crystal; system; theory; remark; common logarithm of an upper bound on the high-pressure-limit rate constant in s⁻¹ at 200 °C; common logarithm of an upper bound on the high-pressure-limit rate constant in s⁻¹ at 300 °C; common logarithm of an upper bound on the high-pressure-limit rate constant in s⁻¹ at 400 °C
gas-phase reaction Hf(MeCp)Et3 → Hf(MeCp)Et2 + Et; -; a collision-limit estimate on CCSD(T)//PBE0-D3(BJ); not checked against measurements; -13.9; -8.0; -3.8
gas-phase reaction ZrCl2(NMe2)2 → ZrCl2(NMe2) + NMe2; -; a collision-limit estimate on PBE0-D3(BJ); not checked against measurements; -20.3; -13.4; -8.6
gas-phase reaction MnI3 → MnI2 + I; -; a collision-limit estimate on ωB97M-V//PBE0-D3(BJ); "not checked against measurements; spin-contaminated"; 7.3; 8.6; 9.6
gas-phase reaction Mo(PhEt)(CO)3 → Mo(CO)3 + PhEt; PhEt: ethylbenzene; a collision-limit estimate on ωB97M-V//PBE0-D3(BJ); not checked against measurements; -10.2; -5.0; -1.3
gas-phase reaction Ir(EtCp)(chd) → Ir(EtCp) + chd; chd: 1,3-cyclohexadiene; a collision-limit estimate on CCSD(T)//PBE0-D3(BJ); not checked against measurements; -30.1; -21.1; -14.7
gas-phase reaction [GaMe2(OH)]2 → 2 GaMe2(OH); -; a collision-limit estimate on CCSD(T)//PBE0-D3(BJ); not checked against measurements; 0.5; 3.9; 6.3
gas-phase reaction [TaH5]2 → 2 TaH5; -; a collision-limit estimate on PBE0-D3(BJ); not checked against measurements; -15.2; -9.4; -5.2
gas-phase reaction CaBr2 → CaBr + Br; -; a collision-limit estimate on PBE0-D3(BJ); not checked against measurements; -30.0; -21.9; -16.2
gas-phase reaction MgCp(SiH3) → MgCp + SiH3; -; a collision-limit estimate on ωB97M-V//PBE0-D3(BJ); not checked against measurements; -11.5; -6.3; -2.7
gas-phase reaction GeBr → Ge + Br; -; a collision-limit estimate on ωB97M(2)//PBE0-D3(BJ); not checked against measurements; -22.3; -15.9; -11.4
gas-phase reaction Sn(NMe2)2 → Sn(NMe2) + NMe2; -; a collision-limit estimate on CCSD(T)//PBE0-D3(BJ); not checked against measurements; -8.4; -3.6; -0.2
gas-phase reaction Si(CF3)(NMe2)3 → Si(CF3)(NMe2)2 + NMe2; -; a collision-limit estimate on PBE0-D3(BJ); not checked against measurements; -22.8; -15.3; -10.1